r²SCAN predicts that an O atom (bonded to 1 In and 2 Ga; 2.49 Å from the defect) at interstitial H (charge -1; as H on metal; nearest metals In at 1.8 Å, Ga at 1.9 Å, Ga at 2.6 Å, In at 2.7 Å and Ga at 3.2 Å) in amorphous In-Ga oxide (In:Ga = 1:2) (remark: such values missed their lab check; a learned potential made the glass; usually not the lowest form at this charge) has a ¹⁷O QCC (C_Q) of 4.23 MHz and a η (EFG) of 0.53.
LAK on r2SCAN geometries predicts that an O atom (bonded to 4 Zn; to 5 Zn without the defect; 2.60 Å from the defect) at an O vacancy holding one H (charge +1; as H on metal; the missing O was bonded to 1 Ga and 2 Zn; nearest metals Zn at 1.7 Å, Zn at 1.9 Å, Ga at 2.4 Å, Zn at 2.8 Å and Zn at 2.8 Å) in amorphous Ga-Zn oxide (Ga:Zn = 1:5) (remark: such values missed their lab check; a learned potential made the glass) has a ¹⁷O QCC (C_Q) of -2.03 MHz.
LAK on r2SCAN geometries gives an O atom (bonded to 3 Ga; 3.62 Å from the defect) at an O vacancy (charge +2; the missing O was bonded to 3 Ga; nearest metals Ga at 1.4 Å, Ga at 2.0 Å, Ga at 2.3 Å, Ga at 2.7 Å and Ga at 3.3 Å) in a-Ga2O3 (remark: such values missed their lab check; a learned potential made the glass) a ¹⁷O QCC (C_Q) of 4.24 MHz.
r²SCAN predicts that an O atom (bonded to 1 In and 3 Zn at 1.92 to 2.22 Å) in amorphous In-Zn oxide (In:Zn = 1:2) (defect-free, quenched sample 5) (remark: such values missed their lab check; a learned potential made the glass) has a ¹⁷O QCC (C_Q) of 0.93 MHz and a η (EFG) of 0.48.
LAK on r2SCAN geometries gives an O atom (bonded to 2 Ga and 1 Zn; 3.92 Å from the defect) at interstitial H (charge +1; as a hydroxyl; nearest metals Ga at 2.3 Å, Ga at 2.5 Å, Zn at 2.6 Å, Ga at 2.6 Å and Zn at 3.1 Å) in amorphous gallium zinc oxide with an atomic Ga:Zn ratio of 5:1 (remark: such values missed their lab check; a learned potential made the glass) a ¹⁷O QCC (C_Q) of 4.80 MHz.
r²SCAN gives an O atom (bonded to 4 Zn; 3.30 Å from the defect) at an O vacancy (charge +2; the missing O was bonded to 2 In and 2 Zn; nearest metals Zn at 2.3 Å, Zn at 2.4 Å, In at 2.5 Å, In at 2.6 Å and Zn at 2.9 Å) in amorphous indium zinc oxide with an atomic In:Zn ratio of 1:3 (remark: such values missed their lab check; a learned potential made the glass) a ¹⁷O QCC (C_Q) of 2.41 MHz and a η (EFG) of 0.66.
r²SCAN predicts that an O atom (bonded to 1 Ga and 2 Zn; 3.48 Å from the defect) at interstitial H (charge +1; as a hydroxyl; nearest metals Ga at 2.3 Å, Zn at 2.4 Å, Zn at 2.5 Å, Zn at 2.5 Å and Ga at 2.9 Å) in amorphous InGaZnO4 of low density (5.53 g/cm³) (remark: such values missed their lab check; a learned potential made the glass) has a ¹⁷O QCC (C_Q) of 5.39 MHz and a η (EFG) of 0.37.
r²SCAN predicts that an O atom (bonded to 3 In and 1 Zn; 3.06 Å from the defect) at an O vacancy (charge 0; the missing O was bonded to 2 In and 2 Zn; nearest metals Zn at 1.8 Å, In at 1.9 Å, Zn at 2.1 Å, In at 2.4 Å and Ga at 3.4 Å) in amorphous phase of In-Ga-Zn-O with 4:2:3 cation stoichiometry (remark: such values missed their lab check; a learned potential made the glass) has a ¹⁷O QCC (C_Q) of 4.71 MHz and a η (EFG) of 0.89.
HSE06 on r2SCAN geometries gives an O atom (neighbours Ga at 1.86 Å (which has 4 O), Ga at 2.08 Å (4 O), In at 2.13 Å (5 O), In at 2.47 Å (6 O); 2.46 Å from the defect) at an O vacancy (charge 0; the missing O was bonded to 1 In and 2 Ga; nearest metals In at 1.8 Å, Ga at 1.8 Å, Ga at 2.7 Å, Ga at 3.0 Å and In at 3.6 Å) in amorphous indium gallium oxide with an atomic In:Ga ratio of 2:1 (remark: such values missed their lab check; a learned potential made the glass; the structure isn't a minimum in HSE06; it may ionize in a larger cell) a ¹⁷O QCC (C_Q) of 4.09 MHz and a η (EFG) of 0.38.
HSE06 on r2SCAN geometries gives an O atom (bonded to 3 In and 1 Zn; 3.35 Å from the defect) at an O vacancy (charge +2; the missing O was bonded to 4 In; nearest metals In at 2.1 Å, In at 2.4 Å, In at 2.6 Å, In at 3.1 Å and In at 3.1 Å) in amorphous indium zinc oxide with an atomic In:Zn ratio of 5:1 (remark: such values missed their lab check; a learned potential made the glass) a ¹⁷O QCC (C_Q) of -2.07 MHz.
r²SCAN predicts that an O atom (bonded to 1 Ga and 2 Zn; 2.54 Å from the defect) at an O vacancy with one H 2.2 Å away (charge -1; as H on metal; the missing O was bonded to 2 Ga and 2 Zn; the metals nearest to the vacant site are Ga at 1.4 Å, Ga at 1.6 Å, Zn at 2.1 Å, Zn at 2.6 Å and Zn at 2.7 Å) in amorphous gallium zinc oxide with an atomic Ga:Zn ratio of 1:1 (remark: such values missed their lab check; a learned potential made the glass; metals trap two of the electrons) has a ¹⁷O QCC (C_Q) of 5.18 MHz and a η (EFG) of 0.40.
HSE06 on r2SCAN geometries predicts that an O atom (bonded to 4 In; to 3 In without the defect; 2.80 Å from the defect) at an O vacancy with one H 2.3 Å away (charge -1; as H on metal; the missing O was bonded to 3 In; the metals nearest to the vacant site are In at 1.5 Å, In at 1.9 Å, In at 2.3 Å, In at 3.1 Å and In at 3.5 Å) in amorphous phase of In-Ga-Zn-O with 10:1:1 cation stoichiometry (remark: such values missed their lab check; a learned potential made the glass; it may ionize in a larger cell; metals trap two of the electrons, and in HSE06 such forms are almost never as stable as charge +1) has a ¹⁷O QCC (C_Q) of 3.16 MHz.
HSE06 on r2SCAN geometries gives an O atom (bonded to 1 In and 2 Ga; 3.46 Å from the defect) at an O vacancy (charge +2; the missing O was bonded to 1 In and 2 Ga; nearest metals Ga at 1.9 Å, Ga at 2.1 Å, In at 2.4 Å, In at 3.4 Å and In at 3.6 Å) in amorphous indium gallium oxide with an atomic In:Ga ratio of 1:1 (remark: such values missed their lab check; a learned potential made the glass) a ¹⁷O QCC (C_Q) of 4.84 MHz.
r²SCAN gives an O atom (bonded to 2 In, 1 Ga and 1 Zn; 3.41 Å from the defect) at interstitial H (charge -1; as a hydroxyl; nearest metals Zn at 2.2 Å, Ga at 2.2 Å, In at 2.7 Å, Zn at 2.8 Å and Ga at 3.1 Å) in amorphous phase of In-Ga-Zn-O with 1:2:1 cation stoichiometry (remark: such values missed their lab check; a learned potential made the glass; metals trap two of the electrons, and in HSE06 such forms are almost never as stable as charge +1) a ¹⁷O QCC (C_Q) of -0.76 MHz and a η (EFG) of 0.72.
r²SCAN predicts that an O atom (bonded to 2 In and 2 Ga; 3.13 Å from the defect) at an O vacancy holding one H (charge +1; as H on metal; the missing O was bonded to 1 In, 1 Ga and 1 Zn; nearest metals Ga at 1.8 Å, In at 2.1 Å, Zn at 2.3 Å, Ga at 3.1 Å and In at 3.7 Å) in amorphous In-Ga-Zn oxide (In:Ga:Zn = 3:2:1) (remark: such values missed their lab check; a learned potential made the glass) has a ¹⁷O QCC (C_Q) of -3.10 MHz and a η (EFG) of 0.49.
HSE06 on r2SCAN geometries gives an O atom (bonded to 2 Ga and 2 Zn at 1.88 to 2.11 Å) in amorphous gallium zinc oxide with an atomic Ga:Zn ratio of 2:1 (defect-free, quenched sample 6) (remark: such values missed their lab check; a learned potential made the glass) a ¹⁷O QCC (C_Q) of 2.21 MHz.
LAK on r2SCAN geometries gives an O atom (bonded to 3 In and 1 Ga; 3.24 Å from the defect) at an O vacancy holding one H (charge +1; as H on metal; the missing O was bonded to 3 In and 1 Zn; nearest metals In at 2.0 Å, Zn at 2.0 Å, In at 2.3 Å, In at 2.4 Å and Ga at 3.2 Å) in amorphous phase of In-Ga-Zn-O with 2:1:1 cation stoichiometry (remark: such values missed their lab check; a learned potential made the glass) a ¹⁷O QCC (C_Q) of -1.73 MHz.
LAK on r2SCAN geometries predicts that an O atom (bonded to 1 Ga and 3 Zn; 2.94 Å from the defect) at an O vacancy (charge 0; the missing O was bonded to 1 In, 1 Ga and 2 Zn; nearest metals Zn at 1.8 Å, In at 1.9 Å, Zn at 1.9 Å, Ga at 2.5 Å and Zn at 3.4 Å) in amorphous phase of In-Ga-Zn-O with 1:1:2 cation stoichiometry (remark: such values missed their lab check; a learned potential made the glass; the sign means little, as η is near 1) has a ¹⁷O QCC (C_Q) of 2.89 MHz.
HSE06 on r2SCAN geometries predicts that an O atom (bonded to 3 In and 1 Ga; to 3 In without the defect; 3.11 Å from the defect) at interstitial H (charge -1; as a hydroxyl; nearest metals Zn at 2.5 Å, In at 2.5 Å, Zn at 2.5 Å, Zn at 2.6 Å and In at 2.7 Å) in amorphous phase of In-Ga-Zn-O with 2:1:3 cation stoichiometry (remark: such values missed their lab check; a learned potential made the glass; it may ionize in a larger cell; metals trap two of the electrons, and in HSE06 such forms are almost never as stable as charge +1) has a ¹⁷O QCC (C_Q) of -2.48 MHz.
LAK on r2SCAN geometries gives an O atom (of a hydroxyl; neighbours Ga at 1.87 Å (which has 4 O), In at 2.20 Å (5 O); H at 0.975 Å; 0.97 Å from the defect) at interstitial H (charge +1; as a hydroxyl; nearest metals Ga at 2.4 Å, In at 2.6 Å, Ga at 2.7 Å, Zn at 2.9 Å and Ga at 3.2 Å) in amorphous phase of In-Ga-Zn-O with 1:3:2 cation stoichiometry (remark: such values missed their lab check; a learned potential made the glass) a ¹⁷O QCC (C_Q) of -6.33 MHz and a η (EFG) of 0.67.
r²SCAN predicts that an O atom (bonded to 1 In and 2 Ga; 3.72 Å from the defect) at an O vacancy holding one H (charge +1; as H on metal; the missing O was bonded to 1 In and 3 Ga; nearest metals Ga at 1.9 Å, Ga at 2.1 Å, Ga at 2.5 Å, In at 2.5 Å and Ga at 3.2 Å) in amorphous In-Ga-Zn oxide (In:Ga:Zn = 1:4:1) (remark: such values missed their lab check; a learned potential made the glass; the sign means little, as η is near 1) has a ¹⁷O QCC (C_Q) of -6.00 MHz and a η (EFG) of 0.91.
r²SCAN predicts that an O atom (bonded to 1 In, 1 Ga and 2 Zn at 1.88 to 2.29 Å) in amorphous In-Ga-Zn oxide (In:Ga:Zn = 5:1:6) (defect-free, quenched sample 6) (remark: such values missed their lab check; a learned potential made the glass; the sign means little, as η is near 1) has a ¹⁷O QCC (C_Q) of -2.13 MHz and a η (EFG) of 0.90.
HSE06 on r2SCAN geometries gives an O atom (neighbours Ga at 1.81 Å (which has 4 O), Ga at 1.86 Å (4 O), In at 2.12 Å (6 O); 2.06 Å from the defect) at an O vacancy (charge +2; the missing O was bonded to 1 In and 2 Ga; nearest metals Ga at 2.3 Å, Ga at 2.4 Å, In at 2.6 Å, Zn at 2.8 Å and Ga at 3.1 Å) in amorphous phase of In-Ga-Zn-O with 2:3:1 cation stoichiometry (remark: such values missed their lab check; a learned potential made the glass; includes a lasting rearrangement of the glass) a ¹⁷O QCC (C_Q) of 5.24 MHz and a η (EFG) of 0.50.
r²SCAN predicts that an O atom (bonded to 2 In and 2 Zn at 1.89 to 2.28 Å) in amorphous In-Zn oxide (In:Zn = 2:1) (defect-free, quenched sample 3) (remark: such values missed their lab check; a learned potential made the glass) has a ¹⁷O QCC (C_Q) of -3.29 MHz and a η (EFG) of 0.56.
HSE06 on r2SCAN geometries gives an O atom (bonded to 2 In and 2 Zn; 2.50 Å from the defect) at an O vacancy with one H 2.3 Å away (charge -1; as H on metal; the missing O was bonded to 3 In and 1 Ga; the metals nearest to the vacant site are Ga at 1.8 Å, In at 2.1 Å, In at 2.3 Å, In at 2.7 Å and Zn at 3.0 Å) in amorphous phase of In-Ga-Zn-O with 3:1:2 cation stoichiometry (remark: such values missed their lab check; a learned potential made the glass; the structure isn't a minimum in HSE06; it may ionize in a larger cell; metals trap two of the electrons, and in HSE06 such forms are almost never as stable as charge +1) a ¹⁷O QCC (C_Q) of 1.77 MHz.
r²SCAN predicts that an O atom (bonded to 3 In; 2.67 Å from the defect) at an O vacancy holding one H (charge -1; as H on metal; the missing O was bonded to 4 In; nearest metals In at 2.1 Å, In at 2.1 Å, In at 2.5 Å, In at 2.6 Å and In at 2.8 Å) in amorphous phase of In-Ga-Zn-O with 3:1:1 cation stoichiometry (remark: such values missed their lab check; a learned potential made the glass; it may ionize in a larger cell; metals trap two of the electrons, and in HSE06 such forms are almost never as stable as charge +1) has a ¹⁷O QCC (C_Q) of 4.62 MHz and a η (EFG) of 0.59.
r²SCAN gives an O atom (bonded to 1 In and 2 Ga; 3.58 Å from the defect) at interstitial H (charge -1; as H on metal; nearest metals Ga at 1.9 Å, In at 1.9 Å, Ga at 3.0 Å, Ga at 3.2 Å and Ga at 3.5 Å) in amorphous In-Ga oxide (In:Ga = 1:5) (remark: such values missed their lab check; a learned potential made the glass; usually not the lowest form at this charge) a ¹⁷O QCC (C_Q) of 5.11 MHz and a η (EFG) of 0.59.
r²SCAN gives an O atom (bonded to 4 Zn; 3.54 Å from the defect) (the lower in coupling of 2 such) at interstitial H (charge +1; as a hydroxyl; nearest metals Zn at 2.3 Å, Zn at 2.3 Å, Zn at 2.6 Å, Zn at 2.6 Å and Zn at 2.7 Å) in amorphous indium zinc oxide with an atomic In:Zn ratio of 1:5 (remark: such values missed their lab check; a learned potential made the glass) a ¹⁷O QCC (C_Q) of 1.47 MHz and a η (EFG) of 0.08.
HSE06 on r2SCAN geometries gives an O atom (bonded to 4 In; 2.86 Å from the defect) at an O vacancy (charge 0; the missing O was bonded to 3 In and 1 Ga; nearest metals In at 1.5 Å, In at 2.4 Å, Ga at 2.5 Å, In at 2.6 Å and In at 2.8 Å) in amorphous indium gallium oxide with an atomic In:Ga ratio of 3:1 (remark: such values missed their lab check; a learned potential made the glass; it may ionize in a larger cell; includes a lasting rearrangement of the glass) a ¹⁷O QCC (C_Q) of 3.16 MHz.
HSE06 on r2SCAN geometries predicts that an O atom (bonded to 3 In; 3.23 Å from the defect) at an O vacancy with one H 2.4 Å away (charge -1; as H on metal; the missing O was bonded to 2 In, 1 Ga and 1 Zn; the metals nearest to the vacant site are In at 1.5 Å, In at 1.8 Å, Zn at 2.6 Å, Ga at 2.9 Å and Zn at 3.7 Å) in amorphous In-Ga-Zn oxide (In:Ga:Zn = 5:1:3) (remark: such values missed their lab check; a learned potential made the glass; it may ionize in a larger cell; metals trap two of the electrons, and in HSE06 such forms are almost never as stable as charge +1) has a ¹⁷O QCC (C_Q) of 5.30 MHz.
r²SCAN gives an O atom (bonded to 1 Ga and 3 Zn; 3.46 Å from the defect) at an O vacancy holding one H (charge +1; as H on metal; the missing O was bonded to 2 Ga and 2 Zn; nearest metals Zn at 1.8 Å, Ga at 1.9 Å, Ga at 2.4 Å, Zn at 2.4 Å and Ga at 3.5 Å) in amorphous In-Ga-Zn oxide (In:Ga:Zn = 1:3:6) (remark: such values missed their lab check; a learned potential made the glass) a ¹⁷O QCC (C_Q) of 3.04 MHz and a η (EFG) of 0.55.
HSE06 on r2SCAN geometries gives an O atom (bonded to 3 In and 1 Zn; 3.19 Å from the defect) at interstitial H (charge -1; as a hydroxyl; nearest metals Zn at 2.5 Å, In at 2.7 Å, In at 2.8 Å, In at 3.0 Å and Zn at 3.1 Å) in amorphous phase of In-Ga-Zn-O with 2:1:2 cation stoichiometry (remark: such values missed their lab check; a learned potential made the glass; metals trap two of the electrons, and in HSE06 such forms are almost never as stable as charge +1; includes a lasting rearrangement of the glass; the sign means little, as η is near 1) a ¹⁷O QCC (C_Q) of -3.91 MHz.